PET-MAD-S 1.6 (machine-learned potential) run on Sc₂RuZn₂ (I4/mmm) (remark: doubtful: it relaxed to a cell whose proportions differ from the given one's by over 8%) finished: elastic constant C44 = 46.41 GPa, Poisson's ratio (Hill average) = 0.293, longitudinal speed of sound in a polycrystal = 4.970 km/s, transverse speed of sound in a polycrystal = 2.687 km/s, elastic Debye temperature = 349.1 K
PET-MAD-S 1.6+D3(BJ) (machine-learned potential) run on Cs₂RbAg₃As₂ (R3̄m) finished: elastic constant C44 = 6.92 GPa, highest zone-centre vibration of the computed cell = 232.0 cm⁻¹, energy of mixing from Cs3Ag3As2 and Rb3Ag3As2 in the R-3m structure = 26.11 meV/atom, Poisson's ratio (Hill average) = 0.386, longitudinal speed of sound in a polycrystal = 2.340 km/s, transverse speed of sound in a polycrystal = 1.010 km/s